Formula	Symmetry	Theory	Remark	Result	expt.
HfOsSi	P4/nmm, #129	r2SCAN	-	magnetic moment 0.00 μB per atom	-
B9O	Cmcm, #63	HSE06	-	calculated band gap 3.31 eV	-
SnO	P21/c	HSE06	-	calculated band gap 1.94 eV	SnO (P4/nmm): band gap 0.7 eV
Ba3LaSb3	R3c	r2SCAN	-	V/N 39.3 Å^3/atom	-
β-PbO	-	optB86b-vdW	-	magnetic moment 0.00 μB per atom	-
TiMn2Si6	C222, #21	r2SCAN	-	largest local moment 1.46 Bohr magnetons; saturation magnetic polarisation J_s 0.00 T; magnetic energy difference ΔE = E_other − E_FM (lowest-energy other order) -90 meV per magnetic atom	-
Ba2PrNbO6	R-3, #148	r2SCAN	4f moments left out	magnetic moment 0.00 μB per atom	-
SOBr2	P21/c	HSE06	-	calculated minimum direct band gap 3.72 eV	-